Crystal; Symmetry; Theory; Remark; net spin moment [Bohr magnetons per atom]
Ba4PdAs2; R-3m, #166; r2SCAN+rVV10; -; 0.00
TiCl2; Cmcm, #63; r2SCAN+U+rVV10; the magnetic order is undecided; 0.00
CaHgSe2; R-3m, #166; r²SCAN; -; 0.00
MgIn; Fd-3m, #227; r²SCAN; -; 0.00
Ni6Fe3S8; R3m, #160; r²SCAN; the magnetic order is undecided; 0.06
ScZr4Pd5Pt10; P4/m, #83; revTPSS; -; 0.00
Na2AuP; Cmcm, #63; r²SCAN; -; 0.00
SrLaAlGeO6; F-43m, #216; HSE06; -; 0.00